DFT results

formula & space group & case & theory & volume per atom [Å³ per atom] \\
\hline
Al$_{3}$Na$_{4}$O$_{14}$Si$_{3}$ & C2, #5 & - & r2SCAN & 14 \\
SrCa2MoO6 & R3 & no spin & r2SCAN & 14 \\
Ga$_{4}$Se$_{4}$SnTe & R3m, #160 & - & r2SCAN+rVV10 & 27 \\
I$_{5}$Sn$_{2}$Tl & I4/mcm, #140 & - & HSE06+D3 & 35 \\
NaO$_{3}$Os & Im$\bar{3}$, #204 & - & r2SCAN & 11 \\
SrThV2O8 & I-4m2 & - & r2SCAN & 15 \\
CoO$_{6}$PbTe$_{2}$ & P2$_{1}$, #4 & - & r2SCAN+U & 16 \\
B2 PdAl & Pm-3m & - & PBE & 15 \\